Calculated properties

P6/mmm YSi2(10-11)/I4_1/a AgTcO4(001) interface / r2SCAN+rVV10 with HSE06 band edges (remark: this method failed a lab check: a barrier's change between two metals on one substrate) / Schottky barrier height for electrons 0.20 eV / Schottky barrier height for holes 2.31 eV
ZrSi2–Si(100) interface, with segregated Te / r2SCAN with HSE06 band edges (remark: this method failed its lab check) / Schottky barrier height for electrons 0.30 eV / Schottky barrier height for holes 0.82 eV
YIr2–diamond(111) interface / r2SCAN with HSE06 band edges (remark: this method failed its lab check) / Schottky barrier height for electrons 4.19 eV / Schottky barrier height for holes 1.11 eV
WIr–CdSe(10-10) interface / r2SCAN with HSE06 band edges (remark: this method failed its lab check) / Schottky barrier height for electrons -0.31 eV / Schottky barrier height for holes 1.73 eV
Ti3Ir–3C-SiC(110) interface / r2SCAN with HSE06 band edges (remark: this method failed its lab check) / Schottky barrier height for electrons -0.19 eV / Schottky barrier height for holes 2.41 eV
HfSi2 on InAlP2(001) / r2SCAN with HSE06 band edges (remark: this method failed a lab check: a barrier's change between two contacts on one III–V crystal; this method failed a lab check: a barrier's change between two nitrides or other such compounds on Si or Ge) / Schottky barrier height for electrons 1.15 eV / Schottky barrier height for holes 1.08 eV
NbSi2–3C-SiC(100) interface / r2SCAN with HSE06 band edges (remark: this method failed its lab check) / Schottky barrier height for electrons 0.22 eV / Schottky barrier height for holes 2.00 eV
Fm-3m Co(100) on P-4m2 AlInP2(001) [zincblende (100)] / r2SCAN+rVV10 with HSE06 band edges (remark: this method failed a lab check: a barrier's change between two metals on one substrate) / Schottky barrier height for electrons 0.89 eV / Schottky barrier height for holes 1.30 eV
TiRu–4H-SiC(000-1) interface / r2SCAN with HSE06 band edges (remark: this method failed its lab check) / Schottky barrier height for electrons 1.59 eV / Schottky barrier height for holes 1.55 eV
P63/mmc Cr2AlC(10-10) on P-4m2 AlGaAs2(100) [zincblende (110)] / r2SCAN+rVV10 with HSE06 band edges (remark: this method failed a lab check: a barrier's change between two metals on one substrate) / Schottky barrier height for electrons 0.61 eV / Schottky barrier height for holes 1.14 eV
monolayer PdSe2 on TaN(100) / r2SCAN+rVV10 with HSE06 band edges (remark: the sheet didn't stay whole; this method failed a lab check: a barrier's change between two contacts, against spectra) / Schottky barrier height for electrons 0.866 eV / Schottky barrier height for holes 1.379 eV
Cmcm ZrSi2(021)/F-43m GaAs(110) interface / r2SCAN+rVV10 with HSE06 band edges (remark: this method failed a lab check: a barrier's change between two metals on one substrate) / Schottky barrier height for electrons 0.56 eV / Schottky barrier height for holes 0.74 eV
P6_3/mmc Tc(0001)/Pnma SnSe(100) interface / r2SCAN+rVV10 with HSE06 band edges (remark: this method failed a lab check: a barrier's change between two metals on one substrate) / Schottky barrier height for electrons 0.70 eV / Schottky barrier height for holes 0.28 eV
HfB2–AlSb(001) interface / r2SCAN with HSE06 band edges (remark: this method failed a lab check: a barrier's change between two contacts on one III–V crystal; this method failed a lab check: a barrier's change between two nitrides or other such compounds on Si or Ge) / Schottky barrier height for electrons 0.86 eV / Schottky barrier height for holes 0.71 eV
Pbam Ti9Se2(100) on I4/mmm Ba2ZnN2(110) / r2SCAN+rVV10 with HSE06 band edges (remark: this method failed a lab check: a barrier's change between two metals on one substrate) / Schottky barrier height for electrons -0.10 eV / Schottky barrier height for holes 1.28 eV
TaRu–c-BN(001) interface / r2SCAN with HSE06 band edges (remark: this method failed its lab check) / Schottky barrier height for electrons 3.13 eV / Schottky barrier height for holes 2.65 eV